Simulation summary

Calculations on a 2D sheet of Bi2O2ClBr (P21/m) (layer count 1) with SevenNet-0+D3(BJ) (machine-learned potential) yield a formation energy of -1.35 eV/atom.